First-principles data

Q: What does r²SCAN give for the intrinsic fault in the (111) stacking of a random fcc Cu0.917Ti0.083 alloy (without segregation) (remark: this method probably overstates the magnetism; rough)?
A: The dilation normal to the fault plane is 0.00 Å.

Task: estimate the r²SCAN result for the (111) coherent twin boundary in ZnS in #216 (a rotation twin, under 2% compressive biaxial strain in the plane).
Answer: expansion normal to the fault plane 0.008 Å and −eΔφ across the fault, going toward the cation face (φ = electrostatic potential) 0.001 eV

Q: What does r²SCAN give for the (110) antiphase boundary in SiC in #216 (after sliding sideways from the ideal structure)?
A: The expansion normal to the fault plane is 0.09 Å.

Q: What does r²SCAN give for the (10-12) coherent twin boundary in Os in #194 (remark: rough)?
A: The expansion normal to the fault plane is 0.10 Å.

Q: What does r²SCAN give for the intrinsic-type stacking fault on the (111) plane of Ag in #225 (under 3% tensile strain along the plane's normal, counting the work against that constant stress) (remark: rough)?
A: The expansion normal to the fault plane is 0.01 Å.

Q: What does r²SCAN give for the intrinsic-type stacking fault on the (111) plane of Cu in #225 (under 2% tensile biaxial strain in the plane) (remark: rough)?
A: The expansion normal to the fault plane is 0.01 Å.

Task: estimate the r²SCAN result for the (111) coherent twin boundary in Cu3Au in #221 (under 3% tensile strain along the plane's normal, counting the work against that constant stress) (remark: rough).
Answer: expansion normal to the fault plane 0.02 Å

Task: estimate the r²SCAN result for the (111) coherent twin boundary in GaP in #216 (a rotation twin, with 10×10²⁰ free electrons per cm³).
Answer: expansion normal to the fault plane 0.001 Å

Task: estimate the r²SCAN result for the (110) antiphase boundary in RhAl in #221 (with a shift of 1/2[1-11], after sliding sideways from the ideal structure, under 2% tensile biaxial strain in the plane) (remark: rough).
Answer: expansion normal to the fault plane 0.21 Å

Task: estimate the r²SCAN result for the coherent twin boundary on (111) in CdTe in F-43m (a rotation twin, under 2% compressive biaxial strain in the plane).
Answer: expansion normal to the fault plane 0.007 Å and −eΔφ across the fault, going toward the cation face (φ = electrostatic potential) 0.001 eV

Q: What does r²SCAN give for the superlattice extrinsic SF lying in the (111) plane of Ni3Ga in #221 (with a shift of 1/3[-1-12] on each of two neighbouring planes) (remark: rough)?
A: The expansion normal to the fault plane is -0.03 Å.

Task: estimate the r²SCAN result for the (111) coherent twin boundary in Al in #225 (under 3% compressive strain along the plane's normal, counting the work against that constant stress) (remark: rough).
Answer: expansion normal to the fault plane 0.03 Å

Q: What does r²SCAN give for the intrinsic stacking fault on (111) in GaSb in F-43m (with 2×10²⁰ free electrons per cm³)?
A: The expansion normal to the fault plane is 0.023 Å.

Q: What does r²SCAN give for the coherent twin boundary on (111) in Ru in Fm-3m (remark: rough)?
A: The expansion normal to the fault plane is -0.04 Å.

Task: estimate the r²SCAN result for the (11-20) IDB* in BeO in #186.
Answer: expansion normal to the fault plane 0.025 Å

Task: estimate the r²SCAN result for the (111) coherent twin boundary in BAs in #216 (a rotation twin, under 3% tensile strain along the plane's normal, counting the work against that constant stress).
Answer: expansion normal to the fault plane 0.015 Å and −eΔφ across the fault, going toward the cation face (φ = electrostatic potential) -0.016 eV

Task: estimate the r²SCAN result for the (111) coherent twin boundary in AlAs in #216 (a rotation twin, under 3% compressive strain along the plane's normal, counting the work against that constant stress).
Answer: expansion normal to the fault plane 0.014 Å and −eΔφ across the fault, going toward the cation face (φ = electrostatic potential) 0.036 eV

Task: estimate the r²SCAN result for the T2-type planar fault (I3) lying on (0001) in AlN in #186.
Answer: expansion normal to the fault plane 0.072 Å and −eΔφ across the fault, going toward the cation face (φ = electrostatic potential) -0.577 eV

Task: estimate the r²SCAN result for the (11-20) IDB* in InN in #186.
Answer: expansion normal to the fault plane 0.071 Å

Task: estimate the r²SCAN result for the I2 stacking fault on (0001) in a random wurtzite Zn0.917Cd0.083O alloy (without segregation).
Answer: dilation normal to the fault plane 0.025 Å

Task: estimate the r²SCAN result for the (111) coherent twin boundary in ZnSe in #216 (a rotation twin).
Answer: expansion normal to the fault plane 0.012 Å and −eΔφ across the fault, going toward the cation face (φ = electrostatic potential) 0.006 eV

Q: What does r²SCAN give for the (110) antiphase boundary in AlSb in #216 (under 3% compressive strain along the plane's normal, counting the work against that constant stress)?
A: The expansion normal to the fault plane is 0.048 Å.

Q: What does r²SCAN give for the (001) antiphase boundary in Ir3Ta in #221 (with a shift of 1/2[110]) (remark: rough)?
A: The expansion normal to the fault plane is 0.01 Å.

Task: estimate the r²SCAN result for the midpoint of 1/3[1-100] slip on (0001) in random hcp Ru0.833Ir0.167 (without segregation) (remark: rough).
Answer: dilation normal to the fault plane 0.11 Å